With ωB97M-V/SMD//B3LYP-D4, we obtain for the H2SO4-aided reaction of Si(NH2)3-NH2 (SiN cluster model) with liquid water to break the Si-N bond (3 further explicit waters, etchant at 1 mol/L, its parts already together, associative path) (remark: this method missed its lab check; the change with temperature is unreliable; ωB97M-V's Si-N barriers are far below those from measured etch rates) a Gibbs energy barrier at 80 °C (largest rise from the reactants or any minimum reached first, even off the path) of 46.6 kJ/mol, a log10 of the Eyring rate per bond in s⁻¹ (80 °C, 1 mol/L of preassociated etchant) of 6.0, a Gibbs energy barrier at 160 °C (largest rise from the reactants or any minimum reached first, even off the path) of 45.7 kJ/mol and a log10 of the Eyring rate per bond in s⁻¹ (160 °C, 1 mol/L of preassociated etchant) of 7.4.
Calculations on the aqueous cleavage of the Si-N bond of Si(NH2)2(OH)-N(SiH3)2 (a cluster model of silicon nitride) by water (helped by H3PO4) (3 further explicit waters, etchant at 1 mol/L, associative path) with ωB97M-V/SMD//B3LYP-D4 (remark: this method missed its lab check; the change with temperature is unreliable; probably overstates the barrier, as another protonated group would leave first; ωB97M-V's Si-N barriers are far below those from measured etch rates) yield a Gibbs energy barrier at 80 °C (largest rise from the reactants or any minimum reached first) of 58.9 kJ/mol, a log10 of the Eyring rate per bond in s⁻¹ (80 °C, 1 mol/L of etchant) of 4.2, a Gibbs energy barrier at 160 °C (largest rise from the reactants or any minimum reached first) of 59.7 kJ/mol and a log10 of the Eyring rate per bond in s⁻¹ (160 °C, 1 mol/L of etchant) of 5.8.
Calculations on the aqueous cleavage of the Si-Br bond of SiH2(SiH3)-Br (a cluster model of silicon after a halogen's etch) by HF2⁻ (3 further explicit waters, etchant at 1 mol/L, associative path) with ωB97M-V/SMD//B3LYP-D4 (remark: this method missed its lab check; the change with temperature is unreliable; rough, as its top isn't a saddle) yield a Gibbs energy barrier at 80 °C (largest rise from the reactants or any minimum reached first) of 40.1 kJ/mol and a log10 of the Eyring rate per bond in s⁻¹ (80 °C, 1 mol/L of etchant) of 6.9.
With ωB97M-V/SMD//B3LYP-D4, we obtain for the aqueous cleavage of the Si-O bond of Si(CH3)3-OSiH3 (a cluster model of a low-k organosilicate) by HO2⁻ (keeping its O-O bond) (3 further explicit waters, etchant at 1 mol/L, associative path) (remark: this method missed its lab check; the change with temperature is unreliable) a Gibbs energy barrier at 80 °C (largest rise from the reactants or any minimum reached first) of 69.3 kJ/mol and a log10 of the Eyring rate per bond in s⁻¹ (80 °C, 1 mol/L of etchant) of 2.6.